With r2SCAN, we obtain for GdLu7O12 [I2_12_12_1, #24] (at 300 K) a frequency below which heat is carried in 100 nm grains (50%) of 72 cm-1 and a frequency below which heat is carried in 100 nm grains (90%) of 146 cm-1. With r2SCAN and HSE06, we obtain for Lu3IrO7 [P2_1/m, #11] (remark: has imaginary modes) an electronic permittivity of 5.20, a refractive index of 2.28, a birefringence of 0.146, a reflectance below the gap of 0.152, an electronic polarisability of 18.7 Å³ per formula unit and a highest polar longitudinal frequency of 788 cm-1. With r2SCAN, we obtain for Sr3Ga2P4 [C2/c, #15] (at 300 K) a frequency below which heat is carried (50%) of 42 cm-1 and a frequency below which heat is carried (90%) of 112 cm-1. With r2SCAN, we obtain for Ti3Ir2Ga3 [P-62m, #189] a highest phonon energy of 42 meV. Calculations on CaRh2Ge2 [I4/mmm, #139] with r2SCAN yield a resistivity at 300 K (a) of 17 μΩ cm and a resistivity at 300 K (c) of 8.9 μΩ cm. Calculations on Sr3ZnPdO6 [R-3c] with HSE06 yield an electronic permittivity of 4.33, a refractive index of 2.08, a birefringence of 0.149, a reflectance below the gap of 0.123 and an electronic polarisability of 18.6 Å³ per formula unit. Calculations on the Ti 2p core level of Ti8C5 [R-3m] (reference: titanium, in space group 194) with r2SCAN yield a binding energy from the Fermi level of 453.89 eV, a binding energy shift of 0.09 eV, an initial state part of the shift of -0.19 eV and a screening part of the shift of 0.27 eV. Calculations on skutterudite IrP3 with r2SCAN + spin-orbit coupling (remark: The undoped crystal's own electrons and holes change the coefficient by 10 μV/K or more up to 10¹⁸ per cm³ at 600 K and up to 10¹⁹ at 900 K, and the second set's often at heavier doping and lower temperature too. Those values hang on the gap, and on giving electrons and holes the same relaxation time. r2SCAN usually makes a gap too narrow. HSE06 gives these bands a gap of 0.78 eV) yield a undoped carriers of each sign (300 K) of 1.4e+16 per cm³, a undoped carriers of each sign (600 K) of 1.4e+18 per cm³ and a undoped carriers of each sign (900 K) of 7.9e+18 per cm³. Calculations on TlDyTe2 [R-3m, #166] with r2SCAN+rVV10 yield a mean on site force constant (Tl) of 25 N/m, a mean on site force constant (Dy) of 95 N/m and a mean on site force constant (Te) of 74 N/m. With r2SCAN, we obtain for Cr3Sn2Se8 [C2/m, #12] a vibrational free energy (50 K) of 27 meV/atom, a vibrational free energy (100 K) of 23 meV/atom, a vibrational free energy (200 K) of 2 meV/atom, a vibrational free energy (298 K) of -31 meV/atom, a vibrational free energy (600 K) of -173 meV/atom and a vibrational free energy (1000 K) of -421 meV/atom. With r2SCAN, we obtain for La2CuSbS5 [Ima2, #46] (remark: has imaginary modes) a most imaginary phonon frequency of -63 cm-1, a highest phonon frequency of 358 cm-1 and a highest longitudinal phonon frequency at gamma of 354 cm-1. With r2SCAN, we obtain for Ba3TaO6 [C2/m] (remark: has imaginary modes) a most imaginary phonon frequency of -121 cm-1. Calculations on ZnAl2SiO6 [C2/c, #15] with r2SCAN yield a rms displacement at 298 K (Si, a) of 0.065 Å, a rms displacement at 298 K (Si, b) of 0.078 Å, a rms displacement at 298 K (Si, c) of 0.082 Å, a rms displacement at 298 K (O, a) of 0.091 Å, a rms displacement at 298 K (O, b) of 0.113 Å and a rms displacement at 298 K (O, c) of 0.102 Å. With PBEsol, we obtain for VPt3 [Pm-3m, #221] an electron phonon coupling lambda (carriers by spin, minority) of 0.10 and a transport electron phonon coupling (carriers by spin, minority) of 0.11. Calculations on Dy3GaO6 [Cmc2_1, #36] with r2SCAN yield a static permittivity of 13.3. With r2SCAN+rVV10, we obtain for Bi3SbTe6 [R-3m] a highest phonon frequency of 155 cm-1, a mean phonon frequency of 83 cm-1, a Debye temperature of the mean phonon frequency of 159 K, a widest phonon gap of 0 cm-1, a zero point energy of 15.4 meV/atom and an isochoric specific heat at 298 K of 0.162 J/(g K).